At the r2SCAN level, Cu6TaNbS8 (space group P-4m2) (at 600 K) shows a median mean free path of heat carriers of 23 nm, a median group velocity of heat-carrying phonons of 2.1 km/s and a κ-weighted median phonon relaxation time of 8.8 ps.